First-principles data

According to r²SCAN+U, YBi11W4Te4O42 [No. 1] has an E_form of -1.71 eV atom⁻¹.